Simulation summary

formula; space group; functional; result
ordered Ta0.8Nb0.2Mo; P4/mmm; r2SCAN meta-GGA; "nearest neighbours (Nb–Mo) 2.78 Å; nearest neighbours (Ta–Mo) 2.78 Å"
NbTi2Zr; P4/mmm; r2SCAN meta-GGA; "nearest neighbours (Ti–Nb) 2.82 Å; nearest neighbours (Zr–Ti) 3.04 Å"
AgSb2; P2_1/c; r²SCAN+rVV10; nearest neighbours (Ag–Sb) 2.73 Å
K3Li2HgF8; P-3m1; r2SCAN meta-GGA; "nearest neighbours (Li–F) 1.73 Å; nearest neighbours (Hg–F) 2.18 Å; nearest neighbours (K–F) 2.44 Å"
BiLuO4; I4_1/a; r2SCAN meta-GGA; "nearest neighbours (Bi–O) 2.04 Å; nearest neighbours (Lu–O) 2.26 Å"
NpYTl2O8; Cmmm; r2SCAN meta-GGA; "nearest neighbours (Np–O) 1.97 Å; nearest neighbours (Tl–O) 2.18 Å; nearest neighbours (Y–O) 2.18 Å"
Sr2Ag4GaAl3; P-4m2; r2SCAN meta-GGA; "nearest neighbours (Ag–Al) 2.62 Å; nearest neighbours (Ag–Ga) 2.68 Å; nearest neighbours (Sr–Ag) 3.42 Å"
IrY6Br10; P-1; r²SCAN+rVV10; "nearest neighbours (Y–Ir) 2.62 Å; nearest neighbours (Y–Br) 2.79 Å"
AlNbO4; F-43m; r2SCAN meta-GGA; "nearest neighbours (Al–O) 1.75 Å; nearest neighbours (Nb–O) 1.84 Å"
AgPt4Y; F-43m; r2SCAN meta-GGA; "nearest neighbours (Pt–Pt) 2.65 Å; nearest neighbours (Pt–Ag) 3.12 Å; nearest neighbours (Y–Pt) 3.12 Å"
CuAg2CsS2; C2/m; r²SCAN+rVV10; "nearest neighbours (Cu–S) 2.14 Å; nearest neighbours (Ag–S) 2.39 Å; nearest neighbours (Cs–S) 3.56 Å"
CuTa2O6; C2/m; r2SCAN meta-GGA; "nearest neighbours (Ta–O) 1.80 Å; nearest neighbours (Cu–O) 1.89 Å"
Pd12Ni3V; P4/mmm; r2SCAN meta-GGA; "nearest neighbours (Ni–Pd) 2.70 Å; nearest neighbours (Pd–Pd) 2.70 Å; nearest neighbours (V–Pd) 2.71 Å"
CuRh2MgY4; P4/mmm; r2SCAN meta-GGA; "nearest neighbours (Y–Cu) 2.99 Å; nearest neighbours (Y–Rh) 2.99 Å; nearest neighbours (Y–Mg) 3.08 Å"
C7H7Ag2BrO8S; P-1; r²SCAN+rVV10; nearest neighbours (Ag–O) 2.19 Å
RbHI3; C2/m; r²SCAN+rVV10; "nearest neighbours (H–I) 1.69 Å; nearest neighbours (I–I) 2.84 Å; nearest neighbours (Rb–I) 3.63 Å"